the gas-phase reaction AlH(CH3)2 → AlH(CH3) + CH3
functional: optB88-vdW//PBE0-D3(BJ)
remark: not checked against measurements
ΔHr(T = 298 K): 326.2 kJ/mol

the gas-phase dissociative ionization e⁻ + NiH(acac) → Ni(acac) + H⁺ + 2 e⁻, acac: acetylacetonato
functional: B2GP-PLYP-D3(BJ)//ωB97X-D3(BJ)
remark: not checked against measurements
thermochemical onset at 0 K: 15.37 eV

interstitial O in amorphous InGaZnO4 (cooled at 270 K/ps), at a site where it rests at charge 0 as a peroxide ion, with O bonded to Zn at 1.94 Å, Zn at 1.98 Å, and O bonded to Zn at 1.93 Å, In at 2.15 Å, Fermi level at the conduction band minimum, against ½O2
functional: HISS
remark: a learned potential made the glass; not checked against measurements, and a related check on crystals missed; one site in one model
E_form, charge state 0: 0.94 eV
E_form, charge state -2: -1.16 eV

wurtzite-type AlN with B substituting 25% of the cations in c-axis-oriented columns, Al₃₆B₁₂N₄₈ periodic cell, no epitaxial constraint, relaxed lattice, free of domain walls
functional: LDA
remark: not checked against measurements
piezoelectric modulus e33: 1.54 C m⁻²
piezoelectric modulus e31: -0.59 C m⁻²
piezoelectric modulus e15: -0.23 C m⁻²
effective piezoelectric stress coefficient e31,f of a clamped film: -1.12 C m⁻²